{"compound": "reaction [SiO2(OH)2]²⁻ + C2H4O3 ⇌ [SiO(C2H2O3)(OH)2]²⁻ + H2O in aqueous solution", "system": "ligand, in any protonation state: glycolate", "method": "PBE0-D3(BJ)/SMD//B3LYP-D4 with no outer waters", "remark": "not checked against measurements, and ωB97M-V/SMD's mean absolute error on binding constants is 8.1 log units", "decimal logarithm of the equilibrium constant K at 25 °C": 15.6}